Computed values

the reaction SiH4* → SiH3* + H* on Si-terminated tetragonal WSi2(112) precovered with 14.5 O per nm², 1.24 nm² cell
functional: harmonic transition-state theory on r2SCAN+rVV10//rev-vdW-DF2
remark: the same calculation in rev-vdW-DF2 missed its lab check on clean surfaces' barriers; the layer has a lower arrangement that the search missed; the barrier may be too high, as the path starts above the reactants' lowest state; the surface itself rearranges; the layer rearranges into a higher form than its reference, and a lower one may exist; may include a further rebuilding of the surface
log10 of the reaction probability per collision from the gas (300 °C, if the layer doesn't block it): -19.7